- Si (Fd-3m, no. 227), S interstitial at the 30° Shockley partial dislocation, Burgers vector 1/6⟨112⟩, line along ⟨110⟩, glide plane (111), core structure: glide set, with its core atoms paired along the line, one defect per 15.4 Å of line: r²SCAN nearest-neighbor distance of S at the dislocation core, charge state 0 2.13 Å, Loewdin partial charge of the sulfur atom at the dislocation core, for overall defect charge 0 -0.25 e, lowest-energy site to core center distance (q = 0) 1.9 Å, percentage excess in Voronoi volume, in the pristine core, at its preferred site in charge state 0 4.7 %
- SiC (P63mc, no. 186), C-site S at the C-core 90° partial (Shockley type, basal plane), 4H polytype, Burgers vector 1/3⟨1-100⟩, line along ⟨11-20⟩, glide plane (0001), core structure: glide set, with the double-period reconstruction, one defect per 12.3 Å of line: r²SCAN nearest-neighbor distance of S at the dislocation core, charge state +1 2.13 Å, Loewdin partial charge of the sulfur atom at the dislocation core, for overall defect charge +1 -0.05 e, m_Hirshfeld(S) at the dislocation core, q = +1 0.09 μB, lowest-energy site to core center distance (q = +1) 2.2 Å, percentage excess in Voronoi volume, in the pristine core, at its preferred site in charge state +1 -1.1 %